formula, symmetry, theory, refractive index at 589 nm (across c), refractive index at 589 nm (along c)
LiCaPdF6, "P42nm, #102", r2SCAN shifted to the HSE06 gap, 1.61, 1.65
Ba3MgSi2O8, "P-3, #147", r2SCAN shifted to the HSE06 gap, 1.79, 1.81